Relaxed structures from a DFT study of these cases:
- methoxo(methyl)bis(methylcyclopentadienyl)hafnium adsorbed on α-cristobalite SiO2(101) with 4.9 NH2 per nm²
- the reaction N-H* + Hf(MeCp)2Me(OMe) → N-Hf(MeCp)2Me* + MeOH (Hf(MeCp)2Me(OMe) = methoxo(methyl)bis(methylcyclopentadienyl)hafnium) on α-cristobalite SiO2(101) with 4.9 NH2 per nm²
- the reaction N-H* + Hf(MeCp)2Me(OMe) → N-Hf(MeCp)2(OMe)* + CH4 (Hf(MeCp)2Me(OMe) = methoxo(methyl)bis(methylcyclopentadienyl)hafnium) on α-cristobalite SiO2(101) with 4.9 NH2 per nm²

They can include metastable forms and reference structures, such as a clean host or a free molecule. Learned potentials proposed many of the starting structures, and made any amorphous part.

A slab (C14H44HfN8O57Si32), relaxed in r2SCAN+rVV10 with the first 40 atoms held:
156
Lattice="12.8567 0 0 -2.0524 12.6918 0 0 0 32.5" pbc="T T F"
H 7.08 2.814 6
H 3.353 5.987 6
H -0.375 9.16 6
H 8.755 12.333 6
H 1.73 0.184 6.474
H 10.859 3.357 6.474
H 7.132 6.53 6.474
H 3.405 9.703 6.474
O 5.86 1.102 7.332
O 2.133 4.275 7.332
O 11.262 7.448 7.332
O 7.535 10.621 7.332
Si 6.589 2.542 7.355
Si 2.862 5.715 7.355
Si -0.866 8.888 7.355
Si 8.264 12.061 7.355
Si 2.254 0.294 7.843
O 9.266 0.518 7.774
Si 11.383 3.467 7.843
O 5.539 3.691 7.774
Si 7.656 6.64 7.843
O 1.812 6.864 7.774
Si 3.929 9.813 7.843
O 10.942 10.037 7.774
O 0 2.816 7.898
O 9.129 5.989 7.898
O 5.402 9.162 7.898
O 1.675 12.335 7.898
Si 5.232 0.017 8.345
O 2.383 1.84 8.29
Si 1.505 3.19 8.345
O 11.512 5.013 8.29
Si 10.634 6.363 8.345
O 7.785 8.186 8.29
Si 6.907 9.536 8.345
O 4.058 11.358 8.29
O 7.806 2.577 8.414
O 4.078 5.75 8.414
O 0.351 8.923 8.414
O 9.48 12.096 8.414
Si 5.374 4.893 8.849
Si 9.104 1.719 8.851
O 10.407 2.674 8.866
O 6.681 5.844 8.867
Si 1.649 8.066 8.853
O 2.955 9.017 8.866
Si 10.78 11.24 8.852
O -0.773 12.194 8.864
O 5.268 0.654 9.824
O 1.532 3.828 9.823
O 10.664 6.992 9.829
O 6.942 10.164 9.828
O 8.906 1.144 10.348
O 5.149 4.332 10.347
O 1.445 7.512 10.357
O 10.594 10.678 10.357
Si 4.662 0.402 11.293
O 0.158 2.163 11.32
Si 0.932 3.583 11.295
O 9.277 5.356 11.348
Si 10.069 6.767 11.306
Si 6.337 9.941 11.301
O 1.846 11.666 11.303
O 5.58 8.512 11.35
O 3.628 1.593 11.642
O -0.102 4.773 11.646
O 5.308 11.137 11.633
O 9.058 7.974 11.656
Si 5.727 4.483 11.847
Si 9.472 1.309 11.854
O 7.204 3.838 11.926
Si 2.009 7.662 11.866
Si -1.702 10.85 11.866
O 10.945 0.669 11.984
O 3.487 7.024 11.976
O -0.233 10.205 12.02
O 9.582 2.867 12.285
O 5.845 6.031 12.315
O 2.111 9.205 12.347
O -1.6 12.398 12.32
O 5.857 0.435 12.381
Si 12.461 1.087 12.399
O 2.138 3.608 12.37
Si 8.716 4.229 12.364
O 11.27 6.787 12.387
Si 5.006 7.418 12.396
O 7.536 9.99 12.386
Si 1.297 10.609 12.407
Si 3.436 2.731 12.787
Si -0.289 5.898 12.803
Si 8.832 9.115 12.795
Si 5.113 12.262 12.793
O 8.472 0.53 12.861
O 4.749 3.682 12.859
O 1.024 6.85 12.865
O 10.154 10.054 12.864
N -0.179 1.76 13.946
N 1.553 11.323 13.925
N 8.878 4.84 13.958
N 5.207 8.069 13.964
H 1.422 12.327 14.019
H -0.346 2.754 14.085
H 8.419 5.728 14.125
H 5.033 9.064 14.089
N 3.188 1.998 14.306
N -0.539 5.142 14.314
N 8.53 8.492 14.349
N 4.873 11.518 14.306
H 11.332 5.021 14.53
H 7.565 8.227 14.522
H 2.215 1.9 14.577
H -1.377 8.812 14.561
H 3.904 11.442 14.595
H 8.645 4.202 14.707
H 4.833 7.552 14.746
H 9.182 7.831 14.745
H 12.398 1.23 14.76
H 1.321 10.87 14.801
H -0.853 12.103 15.025
H 3.753 2.294 15.087
H -0.078 5.567 15.108
H 1.177 8.278 15.123
H 5.478 11.757 15.075
C -1.011 8.38 15.481
H 9.871 10.542 15.497
C 0.338 8.088 15.776
H 2.956 9.55 16.037
C -1.298 11.915 15.993
C 10.431 11.093 16.239
C 11.069 7.982 16.607
H 3.156 0.478 16.74
H 9.998 8.086 16.711
C 2.713 10.112 16.95
O 1.4 10.593 16.919
H 3.416 10.95 17.022
C 0.398 7.542 17.077
C -0.849 12.451 17.231
H 2.023 1.737 17.256
Hf -0.422 9.958 17.272
C 2.341 0.704 17.429
H 1.294 7.252 17.607
C -0.923 7.453 17.592
C 10.2 11.086 17.631
H 2.882 9.455 17.812
H 9.429 10.531 18.145
C -1.686 11.921 18.239
H 2.732 0.641 18.446
H 11.384 5.746 18.744
C 11.522 6.822 18.879
H 10.579 7.234 19.241
H -1.596 12.119 19.296
C -0.091 9.711 19.484
H -0.584 6.966 19.656
H 0.656 8.936 19.686
H 0.301 10.651 19.889
H -0.982 9.46 20.069

A slab (C14H44HfN8O57Si32), relaxed in r2SCAN+rVV10 with the first 40 atoms held:
156
Lattice="12.8567 0 0 -2.0524 12.6918 0 0 0 32.5" pbc="T T F"
H 7.08 2.814 6
H 3.353 5.987 6
H -0.375 9.16 6
H 8.755 12.333 6
H 1.73 0.184 6.474
H 10.859 3.357 6.474
H 7.132 6.53 6.474
H 3.405 9.703 6.474
O 5.86 1.102 7.332
O 2.133 4.275 7.332
O 11.262 7.448 7.332
O 7.535 10.621 7.332
Si 6.589 2.542 7.355
Si 2.862 5.715 7.355
Si -0.866 8.888 7.355
Si 8.264 12.061 7.355
Si 2.254 0.294 7.843
O 9.266 0.518 7.774
Si 11.383 3.467 7.843
O 5.539 3.691 7.774
Si 7.656 6.64 7.843
O 1.812 6.864 7.774
Si 3.929 9.813 7.843
O 10.942 10.037 7.774
O 0 2.816 7.898
O 9.129 5.989 7.898
O 5.402 9.162 7.898
O 1.675 12.335 7.898
Si 5.232 0.017 8.345
O 2.383 1.84 8.29
Si 1.505 3.19 8.345
O 11.512 5.013 8.29
Si 10.634 6.363 8.345
O 7.785 8.186 8.29
Si 6.907 9.536 8.345
O 4.058 11.358 8.29
O 7.806 2.577 8.414
O 4.078 5.75 8.414
O 0.351 8.923 8.414
O 9.48 12.096 8.414
Si 9.104 1.719 8.85
Si 5.374 4.893 8.85
O 10.407 2.675 8.866
O 6.681 5.844 8.866
Si 1.649 8.065 8.852
O 2.954 9.018 8.865
Si 10.779 11.241 8.851
O -0.773 12.193 8.865
O 5.268 0.646 9.828
O 1.534 3.829 9.824
O 10.668 6.99 9.829
O 6.94 10.162 9.83
O 8.911 1.144 10.347
O 5.151 4.329 10.347
O 1.448 7.497 10.351
O 10.579 10.688 10.356
Si 4.656 0.413 11.299
O 0.139 2.168 11.303
Si 0.922 3.586 11.291
O 9.259 5.355 11.331
Si 10.054 6.765 11.297
O 5.556 8.517 11.339
Si 6.323 9.942 11.3
O 1.824 11.688 11.328
O 3.635 1.619 11.632
O -0.104 4.784 11.643
O 9.045 7.977 11.634
O 5.304 11.146 11.631
Si 9.459 1.314 11.858
O 7.191 3.836 11.948
Si 5.719 4.49 11.852
Si 2.005 7.669 11.861
Si -1.72 10.855 11.866
O 10.931 0.675 12.018
O 3.478 7.023 11.995
O -0.253 10.204 12.001
O 9.57 2.874 12.285
O 5.843 6.04 12.303
O 2.109 9.22 12.302
O -1.614 12.404 12.328
O 5.841 0.433 12.397
Si 12.455 1.099 12.397
O 2.115 3.602 12.381
Si 8.707 4.239 12.364
O 11.243 6.778 12.392
Si 4.999 7.424 12.397
O 7.513 9.97 12.398
Si 1.272 10.605 12.4
Si 3.426 2.74 12.791
Si -0.297 5.916 12.793
Si 8.823 9.104 12.787
Si 5.098 12.257 12.805
O 8.454 0.533 12.856
O 4.73 3.703 12.865
O 1.006 6.875 12.863
O 10.126 10.065 12.855
N -0.168 1.812 13.925
N 8.886 4.877 13.946
H -0.311 2.816 14.01
N 5.222 8.075 13.961
N 1.492 11.267 13.956
H 8.473 5.792 14.08
H 5.049 9.07 14.082
H 1.339 12.268 14.063
N 3.17 1.998 14.303
N -0.54 5.179 14.312
N 8.543 8.457 14.334
N 4.858 11.521 14.314
H 7.591 8.162 14.524
H 2.199 1.923 14.584
H 11.347 5.065 14.585
H 3.899 11.428 14.627
H 8.194 11.979 14.606
H 8.611 4.273 14.709
H 4.833 7.567 14.743
H 1.076 10.784 14.741
H 12.391 1.356 14.778
H 9.235 7.879 14.785
H 10.175 2.126 14.994
H 3.774 2.212 15.08
H 0.028 5.47 15.092
H 5.515 11.651 15.068
H -1.026 12.33 15.091
H 8.431 1.978 15.158
H 10.284 10.16 15.277
C 7.897 12.055 15.644
C 9.377 1.906 15.705
C -1.22 11.77 15.996
C 10.826 10.614 16.091
C 9.509 0.546 16.301
H 0.465 3.119 16.332
H 8.008 9.944 16.323
H 9.388 2.671 16.485
C 7.767 10.969 16.555
H 11.69 3.57 16.851
H 2.08 1.371 17.019
O 12.171 1.583 17.072
C -0.312 2.92 17.08
C -0.698 12.065 17.283
C 10.82 10.201 17.441
Hf 9.643 12.428 17.373
H 3.324 0.199 17.454
C 9.194 0.194 17.627
C 2.283 0.489 17.627
C 7.328 11.485 17.786
H 10.273 9.365 17.85
H 0.077 3.201 18.066
C -1.215 11.095 18.172
H 8.875 0.882 18.396
H 2.189 0.775 18.676
H 7.171 10.927 18.697
H -1.021 11.053 19.233
C 9.564 12.599 19.622
H 10.817 0.585 19.934
H 12.56 0.32 19.997
H 9.404 11.65 20.143

A slab (C14H44HfN8O57Si32), relaxed in r2SCAN+rVV10 with the first 40 atoms held:
156
Lattice="12.8567 0 0 -2.0524 12.6918 0 0 0 32.5" pbc="T T F"
H 7.08 2.814 6
H 3.353 5.987 6
H -0.375 9.16 6
H 8.755 12.333 6
H 1.73 0.184 6.474
H 10.859 3.357 6.474
H 7.132 6.53 6.474
H 3.405 9.703 6.474
O 5.86 1.102 7.332
O 2.133 4.275 7.332
O 11.262 7.448 7.332
O 7.535 10.621 7.332
Si 6.589 2.542 7.355
Si 2.862 5.715 7.355
Si -0.866 8.888 7.355
Si 8.264 12.061 7.355
Si 2.254 0.294 7.843
O 9.266 0.518 7.774
Si 11.383 3.467 7.843
O 5.539 3.691 7.774
Si 7.656 6.64 7.843
O 1.812 6.864 7.774
Si 3.929 9.813 7.843
O 10.942 10.037 7.774
O 0 2.816 7.898
O 9.129 5.989 7.898
O 5.402 9.162 7.898
O 1.675 12.335 7.898
Si 5.232 0.017 8.345
O 2.383 1.84 8.29
Si 1.505 3.19 8.345
O 11.512 5.013 8.29
Si 10.634 6.363 8.345
O 7.785 8.186 8.29
Si 6.907 9.536 8.345
O 4.058 11.358 8.29
O 7.806 2.577 8.414
O 4.078 5.75 8.414
O 0.351 8.923 8.414
O 9.48 12.096 8.414
Si 9.104 1.72 8.849
O 10.408 2.674 8.866
Si 5.375 4.892 8.852
O 6.681 5.845 8.866
Si 1.649 8.066 8.852
O 2.954 9.019 8.865
Si 10.778 11.238 8.853
O -0.773 12.191 8.865
O 5.261 0.65 9.827
O 1.534 3.828 9.822
O 10.662 7.001 9.825
O 6.953 10.165 9.824
O 8.903 1.156 10.35
O 5.17 4.326 10.352
O 1.447 7.506 10.355
O 10.572 10.679 10.355
Si 4.648 0.434 11.3
O 0.132 2.19 11.324
Si 0.918 3.606 11.291
O 9.258 5.365 11.322
Si 10.049 6.779 11.296
O 5.54 8.542 11.338
Si 6.329 9.953 11.289
O 1.813 11.709 11.338
O 3.634 1.642 11.636
O -0.099 4.815 11.619
O 9.032 7.986 11.637
O 5.314 11.175 11.581
Si 9.451 1.337 11.858
Si 5.715 4.506 11.865
Si 1.997 7.682 11.867
Si -1.732 10.859 11.867
O 10.92 0.698 12.022
O 7.188 3.857 12.008
O 3.471 7.042 12.006
O -0.261 10.215 12.005
O 9.549 2.891 12.303
O 5.835 6.062 12.29
O 2.104 9.236 12.305
O -1.626 12.412 12.303
O 5.843 0.448 12.391
Si 12.45 1.107 12.403
O 2.11 3.628 12.379
Si 8.71 4.278 12.386
O 11.238 6.788 12.389
Si 4.995 7.444 12.398
O 7.518 9.981 12.384
Si 1.262 10.618 12.399
Si 3.414 2.76 12.799
Si -0.304 5.926 12.79
Si 8.824 9.109 12.795
Si 5.102 12.262 12.769
O 8.442 0.557 12.864
O 4.717 3.725 12.872
O 0.996 6.894 12.868
O 10.126 10.074 12.875
N 8.935 4.937 13.947
N -0.167 1.778 13.951
N 5.231 8.092 13.959
N 1.489 11.276 13.962
H -0.339 2.777 14.054
H 8.765 5.933 14.068
H 5.076 9.09 14.086
H 1.282 12.266 14.08
N 4.882 11.449 14.249
N 3.145 2.015 14.305
N -0.546 5.168 14.295
N 8.574 8.358 14.307
H 3.908 11.268 14.475
H 7.802 12.072 14.52
H 2.167 1.933 14.567
H 7.044 2.548 14.593
H 11.346 5.05 14.582
H 7.596 8.254 14.562
H 12.289 1.299 14.747
H 9.631 2.069 14.706
H 8.549 4.426 14.727
H 4.864 7.579 14.747
H 1.112 10.756 14.742
H 3.728 2.266 15.09
H 0.059 5.378 15.072
H 9.124 8.669 15.092
H 5.392 11.746 15.071
H 9.289 11.695 15.378
H 5.508 0.599 15.544
C 8.243 11.991 15.512
C 6.664 2.493 15.604
C 9.872 1.862 15.738
C 5.826 1.467 16.103
H 7.741 11.185 16.052
C 10.207 0.588 16.265
C 6.834 3.443 16.644
H 7.387 4.369 16.59
H 9.834 3.887 16.68
C 9.99 2.824 16.777
H 5.059 10.181 16.977
H 3.725 11.351 17.015
O 5.628 12.128 17.278
Hf 8.022 1.357 17.351
C 5.485 1.762 17.442
C 4.701 11.101 17.453
C 10.469 0.765 17.643
H 3.961 0.29 17.738
C 6.125 2.984 17.775
C 10.348 2.142 17.956
C 4.592 0.955 18.33
H 8.649 12.667 18.343
H 4.549 10.898 18.519
H 6.064 3.481 18.732
H 3.94 1.606 18.915
H 10.49 2.582 18.93
H 5.149 0.337 19.038
C 7.951 1.509 19.601
H 8.694 0.834 20.038
H 6.971 1.215 19.992
H 8.159 2.509 19.994

A slab (C14H44HfN8O57Si32), relaxed in r2SCAN+rVV10 with the first 40 atoms held:
156
Lattice="12.8567 0 0 -2.0524 12.6918 0 0 0 32.5" pbc="T T F"
H 7.08 2.814 6
H 3.353 5.987 6
H -0.375 9.16 6
H 8.755 12.333 6
H 1.73 0.184 6.474
H 10.859 3.357 6.474
H 7.132 6.53 6.474
H 3.405 9.703 6.474
O 5.86 1.102 7.332
O 2.133 4.275 7.332
O 11.262 7.448 7.332
O 7.535 10.621 7.332
Si 6.589 2.542 7.355
Si 2.862 5.715 7.355
Si -0.866 8.888 7.355
Si 8.264 12.061 7.355
Si 2.254 0.294 7.843
O 9.266 0.518 7.774
Si 11.383 3.467 7.843
O 5.539 3.691 7.774
Si 7.656 6.64 7.843
O 1.812 6.864 7.774
Si 3.929 9.813 7.843
O 10.942 10.037 7.774
O 0 2.816 7.898
O 9.129 5.989 7.898
O 5.402 9.162 7.898
O 1.675 12.335 7.898
Si 5.232 0.017 8.345
O 2.383 1.84 8.29
Si 1.505 3.19 8.345
O 11.512 5.013 8.29
Si 10.634 6.363 8.345
O 7.785 8.186 8.29
Si 6.907 9.536 8.345
O 4.058 11.358 8.29
O 7.806 2.577 8.414
O 4.078 5.75 8.414
O 0.351 8.923 8.414
O 9.48 12.096 8.414
Si 5.378 4.893 8.849
Si 1.647 8.066 8.849
Si 9.104 1.721 8.852
O 10.409 2.673 8.865
O 6.679 5.85 8.865
O 2.955 9.016 8.866
Si 10.779 11.238 8.852
O -0.773 12.191 8.865
O 5.265 0.646 9.829
O 1.541 3.818 9.828
O 10.659 7.003 9.823
O 6.941 10.156 9.831
O 5.189 4.318 10.346
O 1.424 7.504 10.347
O 8.904 1.169 10.357
O 10.577 10.67 10.351
Si 4.649 0.425 11.3
O 0.141 2.172 11.324
Si 0.925 3.587 11.298
O 9.264 5.346 11.306
Si 10.05 6.762 11.293
Si 6.332 9.939 11.303
O 1.836 11.689 11.338
O 5.536 8.531 11.358
O 3.627 1.625 11.633
O -0.093 4.795 11.626
O 9.027 7.962 11.648
O 5.325 11.155 11.63
Si 9.461 1.335 11.868
Si 5.733 4.484 11.859
O 3.466 7.009 11.944
Si 1.993 7.663 11.851
Si -1.718 10.846 11.859
O 10.927 0.682 12.004
O 7.206 3.847 12.023
O -0.245 10.2 11.99
O 9.569 2.885 12.328
O 5.846 6.043 12.293
O 2.118 9.213 12.306
O -1.615 12.397 12.298
O 5.842 0.455 12.394
Si 12.453 1.088 12.399
O 2.107 3.6 12.398
Si 8.731 4.273 12.4
O 11.247 6.779 12.377
Si 4.978 7.404 12.375
O 7.523 9.961 12.395
Si 1.276 10.598 12.396
Si 3.421 2.739 12.806
O 4.719 3.711 12.849
Si -0.3 5.913 12.788
Si 8.838 9.097 12.796
Si 5.096 12.276 12.785
O 8.45 0.55 12.862
O 1.005 6.876 12.864
O 10.143 10.054 12.863
N 8.976 4.982 13.927
N -0.184 1.751 13.953
H 8.825 5.982 14.029
N 5.143 8.012 13.973
N 1.495 11.251 13.96
H -0.336 2.752 14.062
H 4.71 8.916 14.124
H 1.321 12.247 14.078
N 3.186 2.001 14.315
N -0.551 5.168 14.299
N 8.597 8.369 14.318
N 4.803 11.624 14.328
H 6.843 2.175 14.419
H 3.844 11.34 14.505
H 2.228 1.914 14.632
H 11.335 5.079 14.578
H 7.629 8.255 14.596
H 12.264 1.264 14.74
H 4.852 7.386 14.713
H 1.098 10.746 14.739
H 8.732 4.508 14.786
H 5.479 11.017 14.766
H 10.075 2.579 15.004
H 3.842 2.147 15.068
H 0.043 5.4 15.079
H 9.168 8.665 15.094
H 6.243 4.662 15.196
H 8.535 0.435 15.43
C 6.402 2.453 15.366
C 6.065 3.765 15.773
C 9.889 2.117 15.965
C 9.091 0.966 16.186
H 7.471 6.316 16.297
H 6.12 0.495 16.376
C 6.001 1.566 16.399
H 9.198 6.592 16.568
H -0.497 3.453 17
H 10.997 4.58 16.955
C 8.306 6.104 16.98
C 5.482 3.71 17.059
O 8.52 4.739 17.125
C 10.441 2.528 17.209
Hf 7.906 2.9 17.279
C 5.446 2.342 17.441
C 11.376 3.671 17.425
H 3.968 5.167 17.457
C 9.099 0.696 17.568
C 4.945 4.862 17.843
H 5.603 5.732 17.792
H 8.08 6.564 17.95
H 6.506 12.597 18.068
C 9.93 1.661 18.196
H 5.069 1.97 18.382
H 11.505 3.873 18.489
H 4.816 4.6 18.893
H 10.14 1.723 19.252
C 7.552 2.947 19.505
H 6.722 3.607 19.774
H 7.337 1.966 19.941
H 8.445 3.33 20.01

A slab (C14H44HfN8O57Si32), relaxed in r2SCAN+rVV10 with the first 40 atoms held:
156
Lattice="12.8567 0 0 -2.0524 12.6918 0 0 0 32.5" pbc="T T F"
H 7.08 2.814 6
H 3.353 5.987 6
H -0.375 9.16 6
H 8.755 12.333 6
H 1.73 0.184 6.474
H 10.859 3.357 6.474
H 7.132 6.53 6.474
H 3.405 9.703 6.474
O 5.86 1.102 7.332
O 2.133 4.275 7.332
O 11.262 7.448 7.332
O 7.535 10.621 7.332
Si 6.589 2.542 7.355
Si 2.862 5.715 7.355
Si -0.866 8.888 7.355
Si 8.264 12.061 7.355
Si 2.254 0.294 7.843
O 9.266 0.518 7.774
Si 11.383 3.467 7.843
O 5.539 3.691 7.774
Si 7.656 6.64 7.843
O 1.812 6.864 7.774
Si 3.929 9.813 7.843
O 10.942 10.037 7.774
O 0 2.816 7.898
O 9.129 5.989 7.898
O 5.402 9.162 7.898
O 1.675 12.335 7.898
Si 5.232 0.017 8.345
O 2.383 1.84 8.29
Si 1.505 3.19 8.345
O 11.512 5.013 8.29
Si 10.634 6.363 8.345
O 7.785 8.186 8.29
Si 6.907 9.536 8.345
O 4.058 11.358 8.29
O 7.806 2.577 8.414
O 4.078 5.75 8.414
O 0.351 8.923 8.414
O 9.48 12.096 8.414
Si 9.103 1.72 8.846
Si 1.651 8.068 8.846
O 10.409 2.671 8.866
Si 5.376 4.892 8.854
O 6.68 5.846 8.865
O 2.954 9.021 8.865
Si 10.778 11.239 8.853
O -0.774 12.192 8.865
O 5.267 0.65 9.826
O 1.528 3.816 9.833
O 10.664 6.994 9.833
O 6.951 10.163 9.824
O 8.886 1.144 10.339
O 1.454 7.499 10.342
O 5.176 4.328 10.355
O 10.574 10.676 10.355
Si 4.664 0.421 11.3
O 0.159 2.136 11.318
Si 0.936 3.555 11.306
O 9.276 5.302 11.266
Si 10.038 6.73 11.297
O 5.549 8.523 11.333
Si 6.338 9.935 11.291
O 1.824 11.699 11.328
O 3.65 1.625 11.645
O 5.32 11.148 11.6
O -0.089 4.741 11.695
O 9.008 7.919 11.667
Si 9.462 1.308 11.837
Si 5.728 4.499 11.867
Si 2.007 7.678 11.85
Si -1.721 10.823 11.865
O 10.928 0.649 11.954
O 7.203 3.862 12.005
O 3.474 7.026 12.001
O -0.244 10.189 11.983
O 9.593 2.861 12.275
O 5.84 6.052 12.304
O 2.126 9.23 12.292
O -1.618 12.37 12.335
O 5.86 0.433 12.388
Si 12.443 1.056 12.384
O 2.122 3.589 12.4
Si 8.733 4.236 12.373
O 11.223 6.749 12.404
Si 4.997 7.433 12.398
O 7.537 9.959 12.373
Si 1.274 10.605 12.386
Si 3.439 2.737 12.814
Si -0.305 5.912 12.79
O 0.977 6.905 12.829
Si 8.828 9.071 12.802
Si 5.115 12.245 12.779
O 8.462 0.534 12.855
O 4.734 3.71 12.87
O 10.146 10.015 12.861
N -0.242 1.739 13.942
N 8.906 4.815 13.969
N 5.227 8.089 13.956
N 1.487 11.262 13.95
H 12.197 2.659 14.055
H 8.628 5.779 14.132
H 5.069 9.086 14.086
H 1.281 12.252 14.072
N 3.174 2.006 14.323
H 9.853 4.698 14.318
N -0.577 5.192 14.326
N 8.581 8.364 14.335
N 4.886 11.454 14.267
H 3.909 11.29 14.493
H 7.852 12.048 14.492
H 2.21 1.947 14.628
H 6.849 2.088 14.552
H 7.601 8.224 14.566
H 12.309 1.172 14.722
H 9.518 2.028 14.706
H 0.224 4.717 14.726
H 4.878 7.572 14.75
H 1.121 10.739 14.733
H 11.895 5.808 15.03
H 3.819 2.159 15.084
H 9.073 8.766 15.118
H 5.399 11.742 15.091
H 9.313 11.668 15.396
C 8.264 11.969 15.497
C 6.537 2.193 15.581
C 9.815 1.829 15.724
H 5.329 0.358 15.933
H 7.743 11.166 16.023
H 7.415 4.146 16.14
C 10.207 0.567 16.245
C 5.718 1.293 16.31
C 6.824 3.291 16.428
H 9.697 3.845 16.666
C 9.919 2.794 16.762
H 5.105 10.088 16.967
H 3.768 11.237 17.163
O 5.681 12.034 17.266
Hf 8.01 1.279 17.354
C 4.785 10.992 17.5
C 10.489 0.755 17.618
C 5.515 1.811 17.609
C 6.216 3.046 17.677
C 10.323 2.126 17.934
H 8.706 12.665 18.314
H 3.601 1.34 18.442
H 6.263 3.684 18.548
H 4.738 10.759 18.57
C 4.661 1.218 18.682
H 4.845 0.149 18.81
H 10.464 2.571 18.906
C 7.962 1.387 19.603
H 4.841 1.706 19.64
H 8.769 0.78 20.024
H 7.019 0.981 19.985
H 8.067 2.394 20.022

A slab (C14H44HfN8O57Si32), relaxed in r2SCAN+rVV10 with the first 40 atoms held:
156
Lattice="12.8567 0 0 -2.0524 12.6918 0 0 0 32.5" pbc="T T F"
H 7.08 2.814 6
H 3.353 5.987 6
H -0.375 9.16 6
H 8.755 12.333 6
H 1.73 0.184 6.474
H 10.859 3.357 6.474
H 7.132 6.53 6.474
H 3.405 9.703 6.474
O 5.86 1.102 7.332
O 2.133 4.275 7.332
O 11.262 7.448 7.332
O 7.535 10.621 7.332
Si 6.589 2.542 7.355
Si 2.862 5.715 7.355
Si -0.866 8.888 7.355
Si 8.264 12.061 7.355
Si 2.254 0.294 7.843
O 9.266 0.518 7.774
Si 11.383 3.467 7.843
O 5.539 3.691 7.774
Si 7.656 6.64 7.843
O 1.812 6.864 7.774
Si 3.929 9.813 7.843
O 10.942 10.037 7.774
O 0 2.816 7.898
O 9.129 5.989 7.898
O 5.402 9.162 7.898
O 1.675 12.335 7.898
Si 5.232 0.017 8.345
O 2.383 1.84 8.29
Si 1.505 3.19 8.345
O 11.512 5.013 8.29
Si 10.634 6.363 8.345
O 7.785 8.186 8.29
Si 6.907 9.536 8.345
O 4.058 11.358 8.29
O 7.806 2.577 8.414
O 4.078 5.75 8.414
O 0.351 8.923 8.414
O 9.48 12.096 8.414
Si 1.65 8.067 8.849
Si 9.103 1.719 8.853
O 10.408 2.672 8.866
Si 5.376 4.892 8.852
O 6.681 5.846 8.866
O 2.955 9.018 8.866
Si 10.778 11.238 8.854
O -0.774 12.192 8.865
O 5.257 0.663 9.821
O 1.549 3.824 9.823
O 10.657 7.005 9.822
O 6.942 10.171 9.825
O 1.449 7.5 10.35
O 8.899 1.152 10.354
O 5.175 4.327 10.353
O 10.578 10.673 10.356
Si 4.658 0.421 11.296
O 0.161 2.169 11.321
Si 0.936 3.588 11.29
O 9.302 5.347 11.341
Si 10.068 6.772 11.3
O 5.564 8.526 11.335
Si 6.342 9.944 11.3
O 1.834 11.691 11.309
O -0.1 4.785 11.608
O 5.316 11.14 11.641
O 3.632 1.615 11.662
O 9.036 7.959 11.662
Si 9.462 1.318 11.862
Si 5.737 4.497 11.86
Si 2.01 7.675 11.855
Si -1.711 10.844 11.863
O 10.937 0.677 11.983
O 7.213 3.857 11.987
O 3.486 7.038 11.998
O -0.239 10.203 11.99
O 9.573 2.871 12.303
O 5.85 6.05 12.3
O 2.113 9.225 12.306
O -1.608 12.396 12.304
O 5.863 0.447 12.372
Si 12.457 1.084 12.386
O 2.128 3.623 12.38
Si 8.734 4.254 12.392
O 11.284 6.809 12.364
Si 5.012 7.432 12.391
O 7.544 9.97 12.38
Si 1.282 10.618 12.393
Si 3.434 2.755 12.805
Si -0.284 5.906 12.766
Si 8.846 9.101 12.802
Si 5.109 12.265 12.796
O 8.47 0.531 12.874
O 4.74 3.715 12.87
O 1.026 6.859 12.857
O 10.155 10.054 12.876
N -0.185 1.754 13.941
N 1.514 11.314 13.928
N 8.957 4.905 13.957
N 5.241 8.075 13.958
H 1.339 12.308 14.042
H -0.358 2.75 14.055
H 8.791 5.899 14.088
H 5.025 9.056 14.116
N 3.184 2.043 14.332
N -0.547 5.131 14.263
N 8.61 8.371 14.33
N 4.849 11.516 14.308
H 11.321 4.946 14.428
H 2.21 1.915 14.587
H 7.633 8.234 14.571
H 3.869 11.412 14.555
H 12.314 1.248 14.737
H 8.588 4.389 14.742
H 4.951 7.515 14.746
H 1.224 10.803 14.75
H 2.404 7.912 14.782
H -0.265 8.142 14.804
H 3.727 2.368 15.116
H -0.148 5.538 15.098
H 9.117 8.758 15.113
H 5.389 11.835 15.098
H 2.613 5.256 15.458
C 1.823 8.439 15.521
C 0.413 8.565 15.531
H 10.66 6.794 16.008
H 0.616 3.575 16.053
H 11.091 10.427 16.263
C 2.608 5.4 16.531
C 2.33 9.152 16.636
C 0.038 9.347 16.652
H 10.589 5.196 16.767
C 10.879 6.242 16.931
H 4.195 6.941 16.862
H 3.369 9.263 16.905
C -1.347 9.763 17.025
C 0.83 3.598 17.12
H 10.837 8.908 17.122
O -0.632 6.326 17.277
C 3.451 6.274 17.27
C 1.229 9.703 17.331
H 1.24 2.624 17.403
C 1.801 4.681 17.451
Hf 1.098 7.164 17.511
H -0.11 3.734 17.658
H 10.252 6.643 17.736
H -1.351 10.297 17.975
H 1.277 10.289 18.236
C 3.121 6.15 18.631
C 2.094 5.174 18.739
H 3.556 6.703 19.449
C 0.724 7.886 19.612
H -0.149 8.547 19.636
H 1.615 4.86 19.654
H 1.553 8.438 20.066
H 0.507 7.036 20.267
